Computed values

At the r2SCAN level, orthorhombic Pd2Rh3Ta3 in Pmmm shows a Fermi-level density of states of 0.73 per eV per atom. According to HSE06, monoclinic VMgCsI6 in C2 has a calculated electronic band gap of 1.8 eV. At the r2SCAN shifted to the HSE06 gap level, monoclinic Cd2Rb3SbO6 in C2/m shows a refractive index n (λ → ∞) of 1.88, a high-frequency dielectric constant ε∞ of 3.55, a real refractive index (589 nm) of 1.92, a double refraction at long wavelengths of 0.062, a 589 nm birefringence of 0.069 and an Abbe number Vd of 30. At the r2SCAN level, VRu2Ir in Ama2 shows a D(EF) with spin-orbit interaction of 0.95 per eV per atom and a cohesive energy including spin-orbit coupling of 6.10 eV atom⁻¹. At the r2SCAN level, V2In in I4/mmm shows a Vzz(V) of 2.45 ×10²¹ V/m², a η of the EFG at V of 0.00, a size of the V NMR quadrupolar coupling CQ of 3.08 MHz, a highest V NQR frequency of 0.660 MHz, a Vzz(In) of -11.8 ×10²¹ V/m² and a η of the EFG at In of 0.00. According to HSE06, Bi2GeS4 in R-3m has a calculated minimum direct energy gap of 1.22 eV, a calculated energy gap including spin-orbit interaction of 0.74 eV and a calculated lowest direct bandgap including spin-orbit interaction of 0.76 eV. At the r2SCAN+U level, monoclinic MoScEu2O6 in P2_1/c shows a Eu local moment of 6.35 Bohr magnetons and a Mo local moment of 1.11 Bohr magnetons. At the r2SCAN+U shifted to the HSE06 gap level, tetragonal MoVGaO6 in P4_2nm shows a calculated blueshift of the absorption onset from the bandgap of 0.21 eV, a direct optical absorption onset E_onset at 10 μm⁻¹ of 3.01 eV, an α_dir(589 nm) of 1.9 per μm and an ideal solar cell efficiency for a 0.5 μm thick absorber with direct absorption only of 20.0 %. At the r2SCAN+rVV10 level, orthorhombic ZrCa2Se4 in Pbam shows a V/N of 26 Å3/atom. At the r2SCAN level, tetragonal CuPdRhNb in I-4m2 (remark: metallic, and in good metals electrons carry most of the heat) shows a Pugh ratio (K/G) of 2.71, a longitudinal sound velocity of 5.59 km s⁻¹, a shear-wave speed cs of 2.78 km s⁻¹, a vm of 3.12 km s⁻¹, a Debye temp. of 382 K and a lower limit of lattice thermal conductivity of 1.1 W/m-K. According to r2SCAN+U, orthorhombic uranium(V,VI) oxide in Cmmm has an electron band mass of 37.00 m_e. At the r2SCAN level, Ca3Cu2In3 in C2/m shows a mean Bader atomic volume of calcium of 15.5 Å^3, a mean Bader atomic volume of copper of 21.1 Å^3 and a mean Bader atomic volume of indium of 35.8 Å^3. At the r2SCAN level, hexagonal Zn3Ni2Hf3 in P-62m shows a volume-normalized absorption cross section of a small nanosphere in water (400–700 nm) of 14 μm²/μm³ and a volume-normalized absorption cross section of a small nanosphere in water (700–1350 nm) of 5.1 μm²/μm³. At the HSE06 level, orthorhombic PuNp2O6 in Immm shows a calculated electronic band gap of 2.2 eV. At the r2SCAN level, orthorhombic In4Au4Sr3 in Immm shows a 450 nm reflectance of 55 %, a 550 nm reflectance of 51 %, a 633 nm reflectance of 57 % and a 650 nm reflectance of 57 %. According to HSE06, monoclinic NpTl3S3 in P2_1/m has a calculated electronic band gap of 0.4 eV. According to r2SCAN, rhombohedral Al3CoTa2 in R-3m has a shear modulus G of 131 GPa, an elastic modulus of 317 GPa, a ν of 0.21, a crystal density of 9.49 g/cc, a B of 180 GPa and a universal elastic anisotropy index of 0.01. According to r2SCAN, Ca3Ir4Ga4 in I-43m has a free-carrier plasma frequency of 2.12 eV, an rms electron group velocity at EF of 3.08 ×10⁵ m/s and a bulk resistivity × electron mean free path of 35.7 ×10⁻¹⁶ Ω m². According to r2SCAN, RaAuF6 in P-1 has an electron effective mass at 4° from [110] of 16 m_e and an electron effective mass at 9° from [1−11] of 30 m_e. At the r2SCAN level, tetragonal Al3Ru4W in I4/mmm shows a NN Ru–Al separation of 2.59 Å and a NN W–Ru separation of 2.61 Å. At the r2SCAN level, Sr2CaPd4In3 in P-4m2 shows a number of electrons in occupied 4d states per Pd atom of 9.5, a band center ε_4d − EF of occupied Pd states of -2.96 eV, a number of electrons in occupied 5s states per In atom of 1.4, a band center ε_5s − EF of occupied In states of -5.63 eV, a number of electrons in occupied 5p states per In atom of 2.4 and a band center ε_5p − EF of occupied In states of -2.22 eV. According to r2SCAN, orthorhombic Mg2YLa2 in Cmmm has a La-5d N(EF) per eV per La atom of 1.05, a La-4f N(EF) per eV per La atom of 0.095 and an Y-4d N(EF) per eV per Y atom of 1.14. At the r2SCAN level, tetragonal AuAg2Sb in P4/mmm shows a stiffness coefficient c11 of 124 GPa, a stiffness coefficient c12 of 92.4 GPa, a stiffness coefficient c13 of 81.4 GPa, a stiffness coefficient c33 of 122 GPa, a stiffness coefficient c44 of 12.5 GPa and a stiffness coefficient c66 of 22.2 GPa. At the r2SCAN level, cubic PbAgRb2F6 in Fm-3m shows a free-carrier plasma energy without interband screening of 2.34 eV, a lowest plasmon energy ħω_pl of 1.91 eV, an interband transition threshold of 0.71 eV, a width of the transparency window above the plasmon of 2.40 eV, a percentage of solar radiation absorbed by an opaque slab of 58 % and a visible light transmission (VLT) through a 10 nm film of 99 %.